Simulation summary

compound & symmetry & system & theory & energy of formation [eV] \\
\hline
Cu6InO8Cl & Fm-3m, no. 225 & neutral interstitial B atom, 32-atom cell, from the pure elements & GGA-PBEsol & -2.80 \\